Computed values

Compound, Space group, Case, Theory, Index of refraction n at a wavelength of 589 nm accounting for electron-hole attraction
HfGa2MgO6, R3, [11-20] axis strained uniaxially by -2.4%, HSE06+BSE, 2.062